Calculated properties

We ran PW6B95-D3(BJ)//ωB97X-D3(BJ) on the Ta(CH₃O)₅···NH₂ pre-reaction complex for gas-phase abstraction leading to Ta(CH₃O)₄(HCHO) + NH₃ (calculated as a doublet) (remark: not checked against measurements) and found that its enthalpy at 298 K relative to the separated reactants is -57.9 kJ/mol.

We ran r2SCAN-D4//ωB97X-D3(BJ) on the pre-reaction complex of the gas-phase protolysis InF₃ + (CH₃)₂NNH₂ → In(CH₃N(CH₃)NH)F₂ + HF (singlet state) (remark: not checked against measurements) and found that its enthalpy at 298 K relative to the separated reactants is -158.7 kJ/mol.

When the reactant complex of the gas-phase ligand exchange Ir(Me-amd)(CO)2 + AlCl3 → IrCl(CO)2 + Al(Me-amd)Cl2 (singlet; Me-amd: N,N'-dimethylacetamidinate) is calculated with ωB97M-V//ωB97X-D3(BJ) (remark: not checked against measurements), the enthalpy at 298 K relative to the separated reactants is -165.1 kJ/mol.

When the NiCl₂···HI precursor complex on the gas-phase protolysis pathway to NiClI + HCl (multiplicity = 3) is calculated with PW6B95-D3(BJ)//ωB97X-D3(BJ) (remark: not checked against measurements), the enthalpy at 298 K relative to the separated reactants is -42.7 kJ/mol.

We ran ωB97M-V//ωB97X-D3(BJ) on the reactant complex of the gas-phase protolysis Ta((CH3)3CN)(N(CH3)2)3 + (CH3)2NNH2 → Ta(CH3N(CH3)NH)((CH3)3CN)(N(CH3)2)2 + HN(CH3)2 (singlet state) (remark: not checked against measurements) and found that its enthalpy at 298 K relative to the separated reactants is -48.0 kJ/mol.

When the WO₂Cl₂·CH₃C(O)OH reactant complex preceding gas-phase protolysis to WO₂(CH₃C(O)O)Cl + HCl (singlet state) is calculated with r2SCAN-D4//ωB97X-D3(BJ) (remark: not checked against measurements), the enthalpy at 298 K relative to the separated reactants is -71.8 kJ/mol.

We ran PBE0-D3(BJ)//ωB97X-D3(BJ) on the post-reaction complex of the abstraction Ga(CH₃)₃ + NH₂ → Ga(CH₂)(CH₃)₂ + NH₃ in the gas phase (calculated as a doublet) (remark: not checked against measurements) and found that its enthalpy at 298 K relative to the separated reactants is -97.9 kJ/mol.

We ran PBE0-D3(BJ)//ωB97X-D3(BJ) on an intermediate of the gas-phase protolysis Ti(N(CH3)2)3Cp + HCOOH → Ti(N(CH3)2)2(HCOO)Cp + HN(CH3)2 (multiplicity = 1, with the newly formed H-N bond, the pre-existing Ti-N bond and no other reacting bond) (remark: not checked against measurements) and found that its enthalpy at 298 K relative to the separated reactants is -59.9 kJ/mol.